Simulation summary

Crystal & System & Theory & Remark & Result \\
\hline
amorphous In-Ga-Zn oxide (In:Ga:Zn = 4:2:3) & O atom (bonded to 3 In and 1 Zn; 3.70 Å from the defect) at an O vacancy holding one H (charge -1; as H on metal; the missing O was bonded to 1 In, 1 Ga and 1 Zn; nearest metals Zn at 1.8 Å, In at 1.8 Å, In at 2.8 Å, In at 2.9 Å and Ga at 3.1 Å) & LAK on r2SCAN geometries & such values missed their lab check; a learned potential made the glass; metals trap two of the electrons, and in HSE06 such forms are almost never as stable as charge +1 & ¹⁷O C_Q 2.06 MHz \\
Si$_{3}$N$_{4}$(0001) (β phase, NH$_{2}$: 6.0 nm⁻², NH: 6.0 nm⁻²) & C atom (in C2H4O; bonded to H, O and C, and to N of the surface) of reacted MeCHO (turned into C2H6NO (with NH2 from the slab, on Si)), coverage = 0.67/nm2 & r2SCAN on r2SCAN+rVV10 geometries & other products may be lower & Bader charge on C in the ground state 0.94 e; Bader charge on C in the core-hole state, including the charge of the hole -0.24 e; adsorbate Bader electron gain in the core-hole state (overstates charge transfer) 0.74 \\